Computed values

Compound	System	Functional	Remark	Result
a-In–Ga–Zn–O with cation ratio In:Ga:Zn = 4:2:3	In atom (bonded to 5 O and 1 H; to 5 O without the defect; 2.01 Å from the defect) at interstitial H (charge -1; as H on metal; nearest metals Zn at 1.6 Å, In at 2.0 Å, Zn at 2.7 Å, Zn at 2.8 Å and Zn at 3.1 Å)	HSE06 on r2SCAN geometries	such values missed their lab check, which had only other elements; a learned potential made the glass; usually not the lowest form at this charge; includes a lasting rearrangement of the glass	indium-115 quadrupolar coupling C_Q -135 MHz
amorphous In-Ga oxide (In:Ga = 1:1)	In atom (bonded to 6 O at 2.09 to 2.47 Å), defect-free, quenched sample 8	LAK on r2SCAN geometries	such values missed their lab check, which had only other elements; a learned potential made the glass	indium-115 quadrupolar coupling C_Q 302 MHz
amorphous In-Ga-Zn oxide (In:Ga:Zn = 10:1:1)	In atom (bonded to 6 O; 2.90 Å from the defect) at interstitial H (charge +1; as a hydroxyl; nearest metals Ga at 2.4 Å, In at 2.6 Å, In at 2.8 Å, In at 2.9 Å and Zn at 3.2 Å)	LAK on r2SCAN geometries	such values missed their lab check, which had only other elements; a learned potential made the glass; includes a lasting rearrangement of the glass	indium-115 quadrupolar coupling C_Q 190 MHz
a-In–Ga–Zn–O with cation ratio In:Ga:Zn = 2:1:2	In atom (bonded to 5 O; to 6 O without the defect; 2.13 Å from the defect) at an O vacancy (charge 0; the missing O was bonded to 3 In and 1 Zn; nearest metals In at 1.7 Å, Zn at 1.8 Å, In at 2.1 Å, In at 2.6 Å and Zn at 3.5 Å)	HSE06 on r2SCAN geometries	such values missed their lab check, which had only other elements; a learned potential made the glass	indium-115 quadrupolar coupling C_Q 213 MHz
amorphous InZnO_x (In/Zn = 1/5)	In atom (neighbours O at 2.14, 2.17, 2.23, 2.31 and 2.34 Å; H at 1.81 Å; nearest metal Zn at 2.75 Å; 1.81 Å from the defect) at interstitial H (charge -1; as H on metal; nearest metals In at 1.8 Å, Zn at 1.8 Å, Zn at 2.8 Å, Zn at 2.9 Å and Zn at 3.0 Å)	HSE06 on r2SCAN geometries	such values missed their lab check, which had only other elements; a learned potential made the glass; usually not the lowest form at this charge	indium-115 quadrupolar coupling C_Q 173 MHz; asymmetry parameter of the nuclear quadrupole interaction 0.78
amorphous InGaO_x (In/Ga = 2/1)	In atom (bonded to 6 O; 2.78 Å from the defect) at interstitial H (charge -1; as a hydroxyl; nearest metals In at 2.8 Å, In at 2.9 Å, Ga at 2.9 Å, In at 3.0 Å and In at 3.1 Å)	LAK on r2SCAN geometries	such values missed their lab check, which had only other elements; a learned potential made the glass; metals trap two of the electrons, and in HSE06 such forms are almost never as stable as charge +1; includes a lasting rearrangement of the glass	indium-115 quadrupolar coupling C_Q 305 MHz
amorphous In-Ga-Zn oxide (In:Ga:Zn = 2:3:1)	In atom (neighbours O at 2.04, 2.07, 2.11 and 2.21 Å; H at 1.85 Å; nearest metal Ga at 3.16 Å; 1.85 Å from the defect) at an O vacancy holding two H (charge 0; as two H on metals; the missing O was bonded to 1 In and 2 Ga; nearest metals Ga at 2.0 Å, In at 2.1 Å, Ga at 2.5 Å, In at 3.0 Å and Ga at 3.4 Å)	LAK on r2SCAN geometries	such values missed their lab check, which had only other elements; a learned potential made the glass	indium-115 quadrupolar coupling C_Q -211 MHz; asymmetry parameter of the nuclear quadrupole interaction 0.46
amorphous InGaO_x (In/Ga = 1/2)	In atom (bonded to 6 O; 3.98 Å from the defect) at an O vacancy holding one H (charge -1; as H on metal; the missing O was bonded to 1 In and 2 Ga; nearest metals Ga at 1.7 Å, Ga at 1.9 Å, In at 2.2 Å, In at 3.2 Å and Ga at 3.5 Å)	r²SCAN	such values missed their lab check, which had only other elements; a learned potential made the glass; the structure isn't a minimum in HSE06; metals trap two of the electrons, and in HSE06 such forms are almost never as stable as charge +1	indium-115 quadrupolar coupling C_Q -155 MHz; asymmetry parameter of the nuclear quadrupole interaction 0.83
amorphous InGaO_x (In/Ga = 1/5)	In atom (neighbours O at 2.02, 2.08, 2.18 and 2.49 Å; H at 1.78 Å; nearest metal In at 3.12 Å; 1.78 Å from the defect) at interstitial H (charge -1; as H on metal; nearest metals In at 1.8 Å, In at 2.0 Å, Ga at 2.8 Å, Ga at 2.8 Å and In at 3.2 Å)	LAK on r2SCAN geometries	such values missed their lab check, which had only other elements; a learned potential made the glass; usually not the lowest form at this charge; includes a lasting rearrangement of the glass	indium-115 quadrupolar coupling C_Q -350 MHz; asymmetry parameter of the nuclear quadrupole interaction 0.28
amorphous InZnO_x (In/Zn = 1/2)	In atom (bonded to 6 O at 2.12 to 2.43 Å), pristine, quenched model 7	r2SCAN with semicore states	such values missed their lab check, which had only other elements; a learned potential made the glass	indium-115 quadrupolar coupling C_Q 137 MHz
amorphous InGaZnO4 quenched at 3 K/ps	In atom (bonded to 6 O; 3.91 Å from the defect) at an O vacancy holding one H (charge +1; as H on metal; the missing O was bonded to 1 In, 1 Ga and 1 Zn; nearest metals Zn at 1.8 Å, In at 2.0 Å, Ga at 2.5 Å, Ga at 3.3 Å and In at 3.7 Å)	r²SCAN	such values missed their lab check, which had only other elements; a learned potential made the glass; the sign means little, as η is near 1	indium-115 quadrupolar coupling C_Q 81 MHz; asymmetry parameter of the nuclear quadrupole interaction 0.93
a-In–Ga–Zn–O with cation ratio In:Ga:Zn = 1:3:2	In atom (bonded to 6 O; 3.83 Å from the defect) at an O vacancy (charge +2; the missing O was bonded to 1 In and 2 Ga; nearest metals Ga at 2.4 Å, In at 2.5 Å, Ga at 2.5 Å, Zn at 2.9 Å and Zn at 3.3 Å)	HSE06 on r2SCAN geometries	such values missed their lab check, which had only other elements; a learned potential made the glass; the sign means little, as η is near 1	indium-115 quadrupolar coupling C_Q 214 MHz
a-In–Ga–Zn–O with cation ratio In:Ga:Zn = 3:2:1	In atom (bonded to 5 O; 3.59 Å from the defect) at an O vacancy (charge 0; the missing O was bonded to 1 In and 2 Ga; nearest metals Ga at 1.5 Å, Ga at 1.7 Å, In at 2.7 Å, Ga at 3.3 Å and Zn at 3.6 Å)	LAK on r2SCAN geometries	such values missed their lab check, which had only other elements; a learned potential made the glass	indium-115 quadrupolar coupling C_Q -209 MHz
amorphous In-Zn oxide (In:Zn = 1:3)	In atom (bonded to 6 O at 2.14 to 2.30 Å), defect-free, quenched sample 7	r2SCAN with semicore states	such values missed their lab check, which had only other elements; a learned potential made the glass	indium-115 quadrupolar coupling C_Q -190 MHz
a-In–Ga–Zn–O with cation ratio In:Ga:Zn = 1:4:1	In atom (bonded to 6 O; 3.95 Å from the defect) at an O vacancy with one H 3.1 Å away (charge -1; as H on metal; the missing O was bonded to 3 Ga; the metals nearest to the vacant site are Ga at 1.6 Å, Ga at 2.3 Å, Ga at 2.6 Å, Ga at 3.0 Å and Zn at 3.2 Å)	r²SCAN	such values missed their lab check, which had only other elements; a learned potential made the glass; it may ionize in a larger cell; metals trap two of the electrons, and in HSE06 such forms are almost never as stable as charge +1; includes a lasting rearrangement of the glass	indium-115 quadrupolar coupling C_Q 329 MHz; asymmetry parameter of the nuclear quadrupole interaction 0.67
amorphous InZnO_x (In/Zn = 2/1)	In atom (bonded to 6 O at 2.17 to 2.42 Å), pristine, quenched model 7	r2SCAN with semicore states	such values missed their lab check, which had only other elements; a learned potential made the glass	indium-115 quadrupolar coupling C_Q -173 MHz
amorphous In-Zn oxide (In:Zn = 5:1)	In atom (bonded to 4 O and 1 H; to 5 O without the defect; 2.18 Å from the defect) at an O vacancy holding two H (charge +2; as one H on metal and a hydroxyl; the missing O was bonded to 2 In and 1 Zn; nearest metals Zn at 1.8 Å, In at 2.2 Å, In at 2.5 Å, In at 3.4 Å and In at 3.4 Å)	r²SCAN	such values missed their lab check, which had only other elements; a learned potential made the glass	indium-115 quadrupolar coupling C_Q -250 MHz; asymmetry parameter of the nuclear quadrupole interaction 0.75
amorphous In-Ga-Zn oxide (In:Ga:Zn = 2:1:1)	In atom (bonded to 6 O at 2.10 to 2.48 Å), defect-free, quenched sample 8	LAK on r2SCAN geometries	such values missed their lab check, which had only other elements; a learned potential made the glass	indium-115 quadrupolar coupling C_Q 108 MHz
a-In–Ga–Zn–O with cation ratio In:Ga:Zn = 1:2:1	In atom (bonded to 6 O; 3.88 Å from the defect) at an O vacancy holding one H (charge +1; as H on metal; the missing O was bonded to 1 In and 2 Ga; nearest metals Ga at 1.7 Å, In at 2.7 Å, Ga at 2.9 Å, Ga at 3.0 Å and Zn at 3.1 Å)	LAK on r2SCAN geometries	such values missed their lab check, which had only other elements; a learned potential made the glass	indium-115 quadrupolar coupling C_Q -123 MHz
amorphous In-Zn oxide (In:Zn = 1:1)	In atom (bonded to 6 O; 3.57 Å from the defect) at interstitial H (charge -1; as a hydroxyl; nearest metals In at 2.6 Å, Zn at 2.6 Å, In at 2.6 Å, In at 2.9 Å and Zn at 2.9 Å)	LAK on r2SCAN geometries	such values missed their lab check, which had only other elements; a learned potential made the glass; metals trap two of the electrons, and in HSE06 such forms are almost never as stable as charge +1; includes a lasting rearrangement of the glass; the sign means little, as η is near 1	indium-115 quadrupolar coupling C_Q 191 MHz
a-In–Ga–Zn–O with cation ratio In:Ga:Zn = 1:1:4	In atom (bonded to 5 O at 2.04 to 2.30 Å), pristine, quenched model 5	LAK on r2SCAN geometries	such values missed their lab check, which had only other elements; a learned potential made the glass	indium-115 quadrupolar coupling C_Q -79 MHz
a-In–Ga–Zn–O with cation ratio In:Ga:Zn = 3:1:1	In atom (bonded to 5 O; 3.32 Å from the defect) at interstitial H (charge +1; as a hydroxyl; nearest metals In at 2.6 Å, Ga at 2.7 Å, In at 2.7 Å, In at 2.9 Å and In at 3.0 Å)	LAK on r2SCAN geometries	such values missed their lab check, which had only other elements; a learned potential made the glass	indium-115 quadrupolar coupling C_Q 162 MHz
amorphous InGaO_x (In/Ga = 3/1)	In atom (bonded to 6 O at 2.08 to 2.29 Å), pristine, quenched model 5	LAK on r2SCAN geometries	such values missed their lab check, which had only other elements; a learned potential made the glass	indium-115 quadrupolar coupling C_Q 293 MHz
a-In–Ga–Zn–O with cation ratio In:Ga:Zn = 5:1:3	In atom (bonded to 6 O at 2.10 to 2.31 Å), pristine, quenched model 5	LAK on r2SCAN geometries	such values missed their lab check, which had only other elements; a learned potential made the glass	indium-115 quadrupolar coupling C_Q -134 MHz
In2O3 (amorphous)	In atom (bonded to 7 O at 2.10 to 2.38 Å), pristine, quenched model 6	LAK on r2SCAN geometries	such values missed their lab check, which had only other elements; a learned potential made the glass	indium-115 quadrupolar coupling C_Q 158 MHz
a-In–Ga–Zn–O with cation ratio In:Ga:Zn = 4:1:1	In atom (bonded to 5 O at 2.08 to 2.37 Å), pristine, quenched model 6	LAK on r2SCAN geometries	such values missed their lab check, which had only other elements; a learned potential made the glass	indium-115 quadrupolar coupling C_Q -272 MHz
a-In–Ga–Zn–O with cation ratio In:Ga:Zn = 1:3:6	In atom (with a share of the trapped electrons; neighbours O at 2.14, 2.16 and 2.26 Å; nearest metal Zn at 2.56 Å; 3.63 Å from the defect) at interstitial H (charge -1; as a hydroxyl; nearest metals Zn at 2.3 Å, Zn at 2.4 Å, Ga at 2.6 Å, Zn at 2.6 Å and In at 3.0 Å)	LAK on r2SCAN geometries	such values missed their lab check, which had only other elements; a learned potential made the glass; metals trap two of the electrons, and in HSE06 such forms are almost never as stable as charge +1; includes a lasting rearrangement of the glass	indium-115 quadrupolar coupling C_Q 389 MHz; asymmetry parameter of the nuclear quadrupole interaction 0.86
amorphous In-Ga-Zn oxide (In:Ga:Zn = 2:1:3)	In atom (bonded to 5 O; 2.81 Å from the defect) at interstitial H (charge -1; as a hydroxyl; nearest metals Zn at 2.3 Å, In at 2.5 Å, Zn at 2.6 Å, In at 2.8 Å and In at 2.8 Å)	LAK on r2SCAN geometries	such values missed their lab check, which had only other elements; a learned potential made the glass; it may ionize in a larger cell; metals trap two of the electrons, and in HSE06 such forms are almost never as stable as charge +1	indium-115 quadrupolar coupling C_Q -182 MHz